First-principles data

CH3C(O)2CC(CH)O adsorbed on Ru(10-15)
functional: rev-vdW-DF2
remark: this method missed its lab check
formation energy (against CH4(g), H2O(g) and H2(g)): 4.39 eV

CHCCH on Mo(110)
functional: r2SCAN+rVV10//rev-vdW-DF2
remark: the same calculation in rev-vdW-DF2 missed its lab check
formation energy (against CH4(g) and H2(g)): 2.25 eV